Relaxed structures from a DFT study of S on O's site near the interface of amorphous HfO2 on monolayer MoS2

They can include metastable forms and reference structures, such as a clean host or a free molecule. Learned potentials proposed many of the starting structures, and made any amorphous part.

A periodic cell (H8Hf46Mo16O95S33, charge +2), relaxed in HSE06+D3(BJ):
198
Lattice="12.6898 0 0 0 10.9897 0 0 0 19.6023" pbc="T T T"
S 11.026 1.27 1.536
S 9.447 4.014 1.542
S 12.649 4.026 1.526
S 11.037 6.754 1.525
S 12.648 9.493 1.517
S 1.583 1.243 1.589
S 4.71 1.258 1.629
S 7.826 1.266 1.564
S 3.14 4.027 1.591
S 6.257 4.024 1.588
S 1.553 6.768 1.561
S 4.686 6.793 1.64
S 7.835 6.776 1.574
S 3.156 9.512 1.61
S 6.267 9.518 1.63
S 9.434 9.524 1.582
Mo 12.608 0.325 3.055
Mo 9.441 0.371 3.083
Mo 1.533 3.124 3.087
Mo 4.697 3.099 3.148
Mo 7.864 3.105 3.088
Mo 11.054 3.11 3.063
Mo 3.111 5.849 3.135
Mo 12.631 5.85 3.066
Mo 6.282 5.85 3.136
Mo 9.448 5.852 3.071
Mo 1.533 8.596 3.095
Mo 7.862 8.591 3.126
Mo 11.06 8.587 3.057
Mo 3.139 0.333 3.159
Mo 6.284 0.359 3.159
Mo 4.697 8.598 3.178
S 1.481 1.263 4.594
S 7.885 1.296 4.647
S 11.027 1.281 4.596
S 9.469 4.024 4.607
S 12.625 4.033 4.606
S 1.502 6.766 4.639
S 11.034 6.758 4.585
S 9.485 9.503 4.598
S 12.629 9.503 4.599
S 4.701 1.275 4.705
S 3.097 4.016 4.67
S 6.305 4.013 4.66
S 4.698 6.747 4.691
S 7.891 6.756 4.651
S 3.086 9.491 4.692
S 6.302 9.51 4.703
H 9.007 10.138 6.686
H 11.225 7.511 6.926
H 8.914 3.439 7.093
O 2.397 2.108 7.204
O 11.8 10.73 7.234
O 11.949 2.643 7.324
O 12.089 7.607 7.335
O 9.058 10.834 7.346
H 6.21 5.497 7.412
Hf 10.627 1.252 7.526
O 6.643 6.358 7.526
O 1.515 4.837 7.589
O 3.542 6.692 7.646
O 5.243 3.958 7.798
O 4.22 9.886 7.818
O 8.857 2.885 7.885
O 1.818 9.869 7.938
Hf 3.007 0.605 8.305
O 5.088 1.169 8.261
Hf 0.938 2.932 8.294
Hf 3.506 4.796 8.274
O 10.947 5.122 8.284
Hf 12.573 9.377 8.374
Hf 0.039 5.919 8.535
O 7.477 9.048 8.493
Hf 3.157 8.314 8.604
Hf 6.499 2.666 8.65
Hf 5.894 10.292 8.83
O 1.204 7.615 9.061
Hf 7.121 7.113 9.225
O 7.412 0.736 9.265
O 0.949 1.203 9.277
O 10.363 0.785 9.429
O 9.028 6.521 9.391
O 10.626 8.911 9.392
Hf 9.021 10.12 9.405
Hf 9.546 4.505 9.521
O 5.209 8.147 9.548
O 2.874 3.27 9.578
O 7.42 4.446 9.554
O 0.469 4.333 9.844
O 3.622 5.59 10.176
O 3.056 0.251 10.314
O 0.354 9.797 10.332
O 12.143 6.622 10.445
O 5.878 2.608 10.527
O 10.999 3.266 10.515
O 2.974 8.374 10.74
O 5.684 10.626 10.769
Hf 10.147 7.42 10.91
O 8.382 8.598 10.862
O 8.434 2.696 11.063
O 6.412 6.269 11.057
Hf 1.067 0.602 11.157
Hf 4.546 7.045 11.237
Hf 0.795 8.051 11.163
O 8.797 -0.001 11.335
Hf 10.196 1.661 11.29
O 10.176 5.409 11.316
Hf 7.009 1.112 11.419
Hf 2.901 4.026 11.449
Hf 6.801 4.22 11.543
Hf 12.12 4.735 11.561
Hf 3.932 10.242 11.823
O 1.434 5.415 11.983
O 1.718 2.348 12.101
O 11.567 8.37 12.089
O 11.927 0.837 12.164
O 4.833 4.249 12.297
O 5.105 8.641 12.498
O 1.962 10.307 12.477
Hf 8.172 9.351 12.761
O 9.226 7.451 13.009
O 1.451 7.936 13.046
O 4.418 0.661 13.053
O 6.767 2.476 13.088
O 8.157 4.716 13.061
O 3.686 6.531 13.068
O 7.022 10.923 13.175
O 9.726 1.808 13.306
O 12.206 3.581 13.297
O 12.087 6.175 13.526
O 9.833 9.86 13.613
O 2.709 4.061 13.711
Hf 1.703 6.135 13.938
Hf 11.025 8.062 14.023
Hf 11.086 0.437 14.075
Hf 1.239 2.638 14.119
O 5.999 5.999 14.161
Hf 8.412 3.046 14.287
Hf 4.892 7.727 14.294
Hf 5.777 0.957 14.422
Hf 4.572 4.533 14.396
Hf 8.029 6.349 14.413
O 7.117 8.36 14.393
Hf 1.514 9.565 14.359
O 12.21 9.748 14.404
O 1.645 0.635 14.689
Hf 11.476 4.803 14.94
O 3.417 9.039 14.861
O 4.666 2.58 15.136
O 0.813 4.588 15.238
O 10.094 6.321 15.163
O 12.306 1.753 15.318
O 3.373 5.998 15.401
O 0.862 7.531 15.391
O 10.141 3.353 15.529
O 7.837 4.607 15.524
O 7.412 1.816 15.576
O 5.597 10.34 15.64
O 10.04 0.535 15.772
O 10.313 8.663 16.01
O 2.042 2.675 16.206
O 5.165 7.798 16.331
O 5.24 4.617 16.545
O 7.827 7 16.484
Hf 6.928 8.876 16.513
O 1.591 9.806 16.587
Hf 1.102 0.84 16.728
Hf 3.871 9.652 16.794
O 11.761 5.316 16.917
Hf 10.923 2.059 16.953
O 3.288 0.624 17.089
Hf 4.095 2.563 17.087
Hf 1.089 4.244 17.234
Hf 10.368 6.927 17.215
O 8 10.431 17.18
Hf 7.176 5.107 17.334
Hf 1.039 7.915 17.299
Hf 10.102 10.206 17.327
O 11.931 0.17 17.446
Hf 3.836 6.102 17.388
Hf 7.552 1.529 17.538
O 12.61 2.739 17.807
O 1.707 6.088 17.77
O 3.1 8.072 17.815
O 5.632 1.663 17.95
O 3.131 4.159 17.936
O 11.926 7.884 18.033
O 7.771 3.413 18.063
O 5.577 9.434 18.115
O 9.562 1.241 18.176
O 9.082 5.673 18.292
O 9.331 8.462 18.332
O 5.663 6.108 18.511
H 5.797 10.205 18.643
H 9.387 4.927 18.817
H 5.815 6.793 19.165
S 2.232 0.985 19.269
H 9.13 8.367 19.263

A periodic cell (H8Hf46Mo16O95S33, charge +1, net moment 1 μB), relaxed in HSE06+D3(BJ):
198
Lattice="12.6898 0 0 0 10.9897 0 0 0 19.6023" pbc="T T T"
S 10.889 6.85 1.548
S 12.489 9.616 1.542
S 1.376 1.369 1.582
S 4.537 1.376 1.613
S 7.688 1.371 1.572
S 10.887 1.38 1.585
S 2.956 4.11 1.604
S 6.11 4.111 1.584
S 9.305 4.106 1.578
S 12.485 4.11 1.573
S 1.38 6.86 1.571
S 4.516 6.884 1.608
S 7.696 6.872 1.565
S 2.964 9.622 1.589
S 6.107 9.63 1.604
S 9.289 9.633 1.576
Mo 12.471 0.443 3.104
Mo 2.949 0.455 3.134
Mo 6.119 0.462 3.14
Mo 9.285 0.466 3.105
Mo 1.366 3.197 3.131
Mo 4.54 3.201 3.142
Mo 7.707 3.205 3.105
Mo 10.893 3.212 3.119
Mo 2.951 5.948 3.13
Mo 12.477 5.949 3.097
Mo 6.123 5.953 3.113
Mo 9.291 5.954 3.089
Mo 1.372 8.693 3.1
Mo 4.533 8.705 3.139
Mo 7.7 8.695 3.105
Mo 10.899 8.691 3.07
S 1.339 1.353 4.647
S 10.868 1.366 4.642
S 9.294 4.133 4.64
S 1.362 6.868 4.65
S 7.715 6.869 4.639
S 10.874 6.867 4.609
S 9.309 9.591 4.597
S 12.475 9.591 4.614
S 4.531 1.371 4.683
S 7.709 1.385 4.656
S 2.956 4.12 4.676
S 6.139 4.128 4.653
S 12.472 4.137 4.65
S 4.546 6.863 4.661
S 2.937 9.606 4.667
S 6.131 9.61 4.673
H 9.029 10.149 6.7
H 11.308 7.447 6.939
H 9.003 3.411 7.108
O 2.431 2.006 7.194
O 12.042 2.606 7.348
O 11.879 10.698 7.3
H 6.289 5.452 7.442
O 12.161 7.543 7.372
O 9.127 10.828 7.372
Hf 10.706 1.229 7.559
O 1.567 4.783 7.595
O 6.677 6.333 7.56
O 3.595 6.675 7.562
O 5.31 3.916 7.772
O 4.277 9.797 7.849
O 8.958 2.86 7.903
O 1.882 9.767 7.973
Hf 3.581 4.791 8.208
Hf 3.046 0.501 8.299
O 5.119 1.113 8.252
Hf 1.04 2.871 8.308
O 11.036 5.053 8.332
Hf 12.635 9.317 8.422
O 7.518 9.041 8.496
Hf 0.114 5.868 8.555
Hf 6.532 2.614 8.672
Hf 3.249 8.208 8.671
Hf 5.937 10.27 8.853
O 1.292 7.526 9.104
Hf 7.16 7.12 9.245
O 7.448 0.72 9.272
O 1.023 1.145 9.297
O 9.071 6.484 9.394
O 10.662 8.899 9.408
Hf 9.059 10.116 9.428
O 10.408 0.768 9.462
O 2.974 3.252 9.509
O 7.46 4.386 9.549
Hf 9.584 4.473 9.54
O 5.244 8.073 9.604
O 0.653 4.291 9.956
O 3.594 5.654 10.072
O 3.112 0.159 10.303
O 12.15 6.586 10.421
O 0.436 9.713 10.367
O 5.89 2.581 10.538
O 11.063 3.253 10.527
O 5.732 10.615 10.786
Hf 10.177 7.405 10.919
O 3.044 8.28 10.851
O 8.417 8.594 10.868
O 8.473 2.672 11.073
O 6.516 6.247 11.059
Hf 1.119 0.536 11.18
Hf 0.864 7.933 11.204
Hf 10.229 1.654 11.309
Hf 2.775 4.08 11.328
O 10.204 5.383 11.335
Hf 4.612 6.871 11.358
O 8.816 10.985 11.357
Hf 7.022 1.095 11.484
Hf 6.818 4.195 11.525
Hf 12.139 4.742 11.583
Hf 3.984 10.119 11.789
O 1.744 2.342 12.05
O 1.456 5.599 11.953
O 4.791 4.501 12.144
O 11.625 8.324 12.088
O 11.97 0.806 12.167
O 5.277 8.589 12.438
O 2.041 10.287 12.496
Hf 8.209 9.361 12.783
O 8.187 4.668 13.038
O 9.304 7.427 12.978
O 4.434 0.529 13.074
O 6.735 2.489 13.056
O 1.44 7.95 13.109
O 3.744 6.624 13.248
O 7.048 10.927 13.243
O 9.759 1.783 13.322
O 12.253 3.574 13.273
O 12.115 6.146 13.549
O 2.702 4.112 13.586
O 9.898 9.854 13.594
Hf 1.741 6.156 13.994
Hf 11.074 8.04 14.015
Hf 11.15 0.424 14.078
Hf 1.292 2.658 14.086
O 6.054 6.055 14.138
Hf 8.369 2.97 14.279
Hf 4.568 4.645 14.337
Hf 5.119 7.898 14.326
Hf 8.108 6.282 14.372
O 7.318 8.279 14.414
Hf 1.576 9.567 14.376
O 12.254 9.725 14.442
O 1.601 0.645 14.633
Hf 5.622 0.854 14.552
O 3.45 8.941 14.862
O 4.761 2.728 14.977
Hf 11.496 4.75 14.952
O 0.835 4.558 15.231
O 10.138 6.284 15.157
O 12.315 1.817 15.304
O 0.906 7.518 15.449
O 5.74 9.911 15.425
O 10.134 3.324 15.532
O 7.833 4.548 15.482
O 3.281 5.803 15.514
O 7.369 1.729 15.566
O 10.101 0.54 15.783
O 10.285 8.635 15.986
O 2.142 2.649 16.134
O 4.086 0.614 16.253
O 5.241 7.675 16.393
O 7.918 6.889 16.488
O 5.301 4.603 16.562
Hf 7.08 8.777 16.571
O 1.715 9.848 16.561
Hf 1.102 0.853 16.666
Hf 4.01 9.601 16.76
O 11.762 5.265 16.928
Hf 10.958 2.071 16.961
Hf 4.238 2.626 16.995
O 8.058 10.428 17.125
Hf 1.193 4.22 17.213
Hf 10.389 6.899 17.2
Hf 7.249 5.051 17.321
Hf 1.101 7.929 17.335
Hf 10.165 10.184 17.315
O 12.004 0.154 17.409
Hf 3.886 6.085 17.423
Hf 7.636 1.513 17.531
O 0.042 2.675 17.781
O 1.704 6.081 17.82
O 3.149 8.051 17.828
O 8.053 3.385 17.948
O 3.17 4.134 17.942
O 5.774 1.846 17.999
O 11.929 7.936 17.986
O 5.701 9.427 18.079
O 9.653 1.159 18.198
O 9.27 8.448 18.286
O 9.125 5.696 18.352
S 2.928 0.769 18.497
O 5.739 5.997 18.558
H 5.894 10.129 18.703
H 9.446 4.929 18.835
H 9.091 8.34 19.221
H 5.915 6.603 19.28

A periodic cell (H8Hf46Mo16O95S33, charge +1, net moment 1 μB), relaxed in HSE06+D3(BJ):
198
Lattice="12.6898 0 0 0 10.9897 0 0 0 19.6023" pbc="T T T"
S 1.192 6.947 1.534
S 10.71 6.937 1.536
S 7.53 6.955 1.54
S 2.78 9.717 1.536
S 12.292 9.713 1.527
S 1.174 1.47 1.602
S 4.361 1.457 1.567
S 7.524 1.461 1.56
S 10.7 1.472 1.593
S 2.766 4.202 1.571
S 5.94 4.193 1.554
S 9.13 4.191 1.574
S 12.294 4.197 1.568
S 4.348 6.961 1.553
S 5.937 9.721 1.563
S 9.107 9.734 1.569
Mo 2.774 0.545 3.098
Mo 5.941 0.549 3.107
Mo 12.28 0.526 3.115
Mo 9.102 0.556 3.109
Mo 1.187 3.298 3.119
Mo 4.358 3.288 3.099
Mo 7.527 3.292 3.095
Mo 10.713 3.302 3.126
Mo 2.777 6.039 3.087
Mo 5.944 6.039 3.077
Mo 9.113 6.04 3.079
Mo 12.299 6.038 3.082
Mo 1.192 8.784 3.059
Mo 4.355 8.792 3.084
Mo 7.517 8.782 3.077
Mo 10.716 8.778 3.059
S 1.177 1.444 4.638
S 4.353 1.459 4.644
S 7.514 1.47 4.647
S 2.788 4.217 4.642
S 5.943 4.219 4.623
S 9.107 4.225 4.638
S 12.3 4.236 4.649
S 1.199 6.961 4.612
S 4.365 6.958 4.617
S 7.525 6.958 4.612
S 10.698 6.956 4.6
S 2.765 9.692 4.619
S 5.94 9.694 4.634
S 9.117 9.668 4.581
S 12.302 9.662 4.596
S 10.688 1.452 4.652
H 9.008 10.158 6.675
H 11.302 7.441 6.925
H 9.022 3.415 7.12
O 2.505 2.067 7.216
O 11.898 10.707 7.243
O 12.063 2.601 7.327
O 12.166 7.541 7.334
H 6.314 5.428 7.449
O 9.157 10.816 7.359
Hf 10.722 1.231 7.537
O 1.618 4.788 7.622
O 6.759 6.284 7.552
O 3.654 6.621 7.679
O 5.351 3.896 7.82
O 4.316 9.84 7.808
O 8.977 2.832 7.892
O 1.912 9.826 7.932
Hf 3.107 0.561 8.318
O 5.184 1.115 8.273
Hf 1.042 2.882 8.316
Hf 3.612 4.725 8.308
O 11.038 5.056 8.31
Hf 12.664 9.326 8.357
O 7.578 9.013 8.465
Hf 0.132 5.859 8.559
Hf 3.254 8.269 8.589
Hf 6.612 2.605 8.67
Hf 5.985 10.239 8.841
O 1.297 7.573 9.039
Hf 7.235 7.085 9.23
O 7.507 0.685 9.269
O 1.074 1.149 9.291
O 10.465 0.739 9.438
O 9.127 6.446 9.409
O 10.724 8.855 9.381
Hf 9.12 10.078 9.394
O 5.325 8.114 9.531
O 2.971 3.193 9.603
O 7.544 4.35 9.575
Hf 9.66 4.434 9.569
O 0.54 4.265 9.853
O 3.754 5.49 10.204
O 3.182 0.185 10.332
O 0.432 9.762 10.308
O 5.981 2.546 10.543
O 12.283 6.56 10.47
O 11.11 3.197 10.587
O 3.084 8.306 10.703
O 8.476 8.541 10.83
O 5.793 10.571 10.783
Hf 10.261 7.365 10.895
O 6.514 6.206 11.032
O 8.551 2.619 11.093
Hf 0.912 8.029 11.142
Hf 1.194 0.537 11.169
Hf 4.65 6.994 11.217
Hf 10.31 1.574 11.32
O 10.315 5.366 11.331
O 8.89 10.926 11.321
Hf 7.115 1.06 11.438
Hf 3.053 3.918 11.495
Hf 6.904 4.162 11.565
Hf 12.249 4.664 11.615
Hf 4.056 10.191 11.863
O 1.57 5.26 12.005
O 1.853 2.257 12.136
O 11.679 8.295 12.092
O 12.061 0.767 12.174
O 4.963 4.146 12.336
O 2.054 10.161 12.432
O 5.235 8.578 12.475
Hf 8.277 9.288 12.738
O 8.294 4.651 13.034
O 3.808 6.472 13.025
O 9.32 7.391 12.956
O 1.569 7.802 12.995
O 4.55 0.618 13.079
O 6.894 2.421 13.113
O 7.149 10.863 13.179
O 9.877 1.72 13.334
O 12.384 3.564 13.388
O 9.972 9.816 13.512
O 12.224 6.116 13.607
O 2.868 3.954 13.768
Hf 1.883 6.016 13.945
Hf 11.071 7.989 13.998
Hf 11.243 0.341 14.088
O 6.138 5.91 14.077
Hf 1.364 2.557 14.168
Hf 8.578 3.004 14.285
Hf 5.046 7.631 14.27
Hf 1.632 9.388 14.336
Hf 8.15 6.274 14.384
O 7.24 8.276 14.366
Hf 5.931 0.89 14.454
Hf 4.746 4.43 14.465
O 12.303 9.599 14.478
O 1.739 0.483 14.625
O 3.579 8.988 14.779
Hf 11.697 4.831 15.102
O 10.158 6.253 15.122
O 12.463 1.666 15.35
O 4.838 2.487 15.27
O 1.211 7.445 15.332
O 1.015 4.535 15.386
O 3.563 5.933 15.365
O 10.309 3.358 15.49
O 7.994 4.55 15.511
O 7.588 1.757 15.576
O 5.774 10.257 15.621
O 10.224 0.432 15.776
O 10.103 8.679 15.883
O 2.178 2.487 16.207
O 5.305 7.724 16.307
O 5.509 4.736 16.452
O 7.983 6.949 16.489
Hf 7.108 8.859 16.504
O 1.654 9.605 16.559
Hf 1.283 0.596 16.665
O 12.063 6.107 16.771
Hf 3.979 9.442 16.756
Hf 11.049 2.042 16.928
O 3.439 0.376 17.04
Hf 10.316 7.065 17.127
Hf 4.203 2.261 17.186
Hf 0.956 7.646 17.241
O 8.157 10.398 17.174
Hf 7.334 5.061 17.334
Hf 1.393 4.037 17.387
Hf 4.027 6.039 17.364
Hf 10.348 10.135 17.353
O 12.128 0.306 17.535
Hf 7.721 1.447 17.543
O 12.202 3.48 17.605
O 3.118 7.918 17.747
O 3.495 4.066 17.836
O 11.829 8.454 17.787
O 1.852 5.904 17.865
O 5.796 1.459 18.011
O 7.87 3.347 18.069
O 5.705 9.344 18.081
O 9.71 1.174 18.17
O 9.299 5.603 18.221
O 9.3 8.483 18.37
O 5.821 6.081 18.533
H 5.88 10.175 18.535
H 9.68 4.867 18.705
S 1.921 1.893 18.936
H 5.998 6.796 19.148
H 9.278 8.363 19.319

A periodic cell (H8Hf46Mo16O95S33), relaxed in HSE06+D3(BJ):
198
Lattice="12.6898 0 0 0 10.9897 0 0 0 19.6023" pbc="T T T"
S 4.555 1.241 1.637
S 7.732 1.243 1.578
S 10.945 1.251 1.606
S 2.985 3.979 1.638
S 6.14 3.991 1.592
S 9.354 3.987 1.572
S 12.54 3.996 1.616
S 1.423 6.739 1.606
S 7.736 6.748 1.571
S 10.948 6.734 1.564
S 4.554 6.757 1.634
S 3.009 9.509 1.63
S 6.149 9.496 1.622
S 9.344 9.504 1.598
S 12.545 9.5 1.582
S 1.446 1.225 1.672
Mo 9.329 0.344 3.119
Mo 7.751 3.084 3.102
Mo 10.936 3.094 3.13
Mo 6.168 5.827 3.127
Mo 9.336 5.831 3.091
Mo 12.521 5.829 3.136
Mo 1.42 8.569 3.14
Mo 7.747 8.569 3.121
Mo 10.948 8.568 3.098
Mo 2.999 0.323 3.21
Mo 6.164 0.335 3.152
Mo 12.52 0.32 3.153
Mo 1.409 3.069 3.182
Mo 4.582 3.077 3.165
Mo 2.993 5.822 3.162
Mo 4.582 8.576 3.17
S 9.332 4.013 4.641
S 7.766 6.74 4.647
S 10.905 6.74 4.629
S 9.352 9.47 4.616
S 1.38 1.228 4.716
S 4.599 1.254 4.717
S 7.752 1.27 4.659
S 10.899 1.259 4.656
S 3.006 3.999 4.711
S 6.192 4.001 4.664
S 12.503 4.016 4.683
S 1.407 6.742 4.687
S 4.598 6.73 4.688
S 2.99 9.46 4.714
S 6.186 9.487 4.693
S 12.518 9.464 4.653
H 9.039 10.137 6.665
H 11.22 7.481 6.952
H 8.982 3.435 7.111
O 2.457 2.109 7.223
O 11.851 10.715 7.24
O 12.012 2.619 7.339
O 12.092 7.571 7.343
O 9.11 10.824 7.333
H 6.247 5.476 7.428
Hf 10.678 1.241 7.526
O 6.673 6.34 7.531
O 1.547 4.818 7.599
O 3.583 6.668 7.631
O 5.281 3.937 7.789
O 4.258 9.862 7.8
O 8.913 2.857 7.885
O 1.856 9.844 7.931
O 5.125 1.145 8.241
Hf 3.049 0.578 8.301
Hf 0.993 2.915 8.326
Hf 3.545 4.776 8.27
O 10.965 5.068 8.304
Hf 12.611 9.348 8.373
Hf 0.054 5.881 8.541
O 7.517 9.034 8.461
Hf 6.545 2.643 8.638
Hf 3.199 8.289 8.596
Hf 5.932 10.272 8.817
O 1.24 7.584 9.031
O 7.452 0.722 9.227
Hf 7.16 7.106 9.227
O 1.011 1.171 9.278
O 10.418 0.757 9.423
O 9.059 6.482 9.402
O 10.66 8.892 9.38
Hf 9.056 10.108 9.384
O 7.454 4.421 9.538
O 5.254 8.141 9.534
O 2.91 3.263 9.581
Hf 9.577 4.46 9.57
O 0.495 4.31 9.856
O 3.673 5.581 10.16
O 3.125 0.236 10.303
O 0.391 9.777 10.324
O 12.171 6.599 10.429
O 5.911 2.586 10.502
O 11.055 3.243 10.565
O 3.017 8.347 10.712
O 8.409 8.588 10.83
O 5.745 10.614 10.752
Hf 10.178 7.404 10.902
O 8.501 2.68 11.017
O 6.448 6.261 11.039
Hf 0.832 8.018 11.139
Hf 1.129 0.584 11.169
Hf 4.581 7.035 11.247
Hf 10.257 1.615 11.298
O 10.226 5.398 11.338
O 8.825 10.976 11.294
Hf 7.055 1.108 11.409
Hf 2.94 4.027 11.454
Hf 6.819 4.203 11.531
Hf 12.163 4.723 11.607
Hf 4 10.243 11.832
O 1.48 5.42 11.954
O 1.758 2.35 12.087
O 11.604 8.321 12.086
O 12.005 0.819 12.17
O 4.873 4.264 12.28
O 2.03 10.28 12.445
O 5.178 8.643 12.465
Hf 8.233 9.35 12.741
O 4.51 0.677 13.021
O 6.82 2.473 13.032
O 8.171 4.722 13.009
O 9.252 7.45 12.962
O 1.495 7.923 12.985
O 3.736 6.573 13.076
O 7.093 10.921 13.161
O 9.783 1.749 13.277
O 12.277 3.632 13.349
O 9.93 9.885 13.488
O 12.17 6.211 13.617
O 2.779 4.059 13.683
Hf 1.773 6.121 13.945
Hf 11.033 8.003 14.011
Hf 11.16 0.407 14.102
Hf 1.29 2.66 14.126
O 6.018 6.005 14.141
Hf 8.502 3.063 14.252
Hf 4.984 7.767 14.297
Hf 1.581 9.494 14.332
Hf 5.863 0.942 14.425
Hf 4.638 4.52 14.422
Hf 8.047 6.339 14.371
O 7.158 8.362 14.37
O 12.239 9.646 14.486
O 1.679 0.594 14.617
O 3.531 9.134 14.797
O 4.741 2.549 15.136
Hf 11.56 4.837 15.131
O 10.004 6.244 15.106
O 12.419 1.81 15.331
O 0.935 4.638 15.27
O 1.299 7.587 15.329
O 10.158 3.339 15.42
O 3.452 5.935 15.413
O 7.477 1.851 15.522
O 7.819 4.593 15.479
O 5.674 10.347 15.64
O 10.118 0.6 15.749
O 9.951 8.755 15.835
O 2.171 2.636 16.138
O 5.214 7.834 16.335
O 5.309 4.603 16.533
O 11.985 6.536 16.462
O 7.848 6.989 16.455
Hf 7.037 8.935 16.551
O 1.625 9.722 16.579
Hf 1.245 0.73 16.652
Hf 3.882 9.573 16.801
Hf 11.114 2.133 16.959
Hf 4.18 2.498 17.082
O 11.863 4.07 17.072
Hf 10.177 7.169 17.089
O 8.043 10.558 17.1
O 3.328 0.568 17.218
Hf 0.81 7.793 17.205
O 12.032 0.166 17.277
Hf 1.233 4.131 17.271
Hf 7.213 5.113 17.301
Hf 10.226 10.234 17.296
Hf 3.845 6.093 17.39
Hf 7.691 1.58 17.485
O 1.655 6.016 17.81
O 3.047 7.996 17.766
O 5.755 1.642 17.918
O 11.614 8.527 17.888
O 3.273 4.114 17.962
O 9.695 1.274 18.15
O 7.844 3.464 18.083
O 5.624 9.48 18.114
O 9.179 5.704 18.202
O 8.985 8.578 18.235
O 5.689 6.122 18.497
H 5.809 10.332 18.522
H 9.549 4.936 18.643
S 0.545 2.198 18.656
H 5.856 6.84 19.111
H 8.917 8.499 19.189
